Simulation summary

compound & space group & case & method & result \\
\hline
Ni$_2$HfGe$_2$ & I4/mmm & - & r²SCAN & density of states N(E) averaged over approximately E$_F$ ± 0.2 eV 0.528 states/eV per atom; orientationally averaged unscreened plasma frequency 5.188 eV; Drude ħω_p (ab-plane component) 4.485 eV; ħω_p,c 6.364 eV; directionally averaged resistivity–mean free path product 10.54 10⁻¹⁶ Ω m²; resistivity–mean free path product in the basal plane 12.91 10⁻¹⁶ Ω m² \\
CaGeN & P4/nmm & +3% uniaxial strain along [001] & GGA-PBEsol & density of states N(E) averaged over approximately E$_F$ ± 0.2 eV 0.176 states/eV per atom; strain energy 10.42 meV per atom; σ (uniaxial, tension positive) 6.745 GPa \\
LaCo$_2$GeSi & I4mm & - & GGA-PBEsol & density of states N(E) averaged over approximately E$_F$ ± 0.2 eV 0.801 states/eV per atom; Hill shear modulus 73.92 GPa; Hill-averaged Young's modulus 185.9 GPa; elastic tensor component C$_{11}$ 227.4 GPa; elastic tensor component C$_{12}$ 80.65 GPa; elastic tensor component C$_{13}$ 98.60 GPa \\
Ge6SiC & R3m & - & GGA-PBEsol & density of states N(E) averaged over approximately E$_F$ ± 0.2 eV 0.085 states/eV per atom \\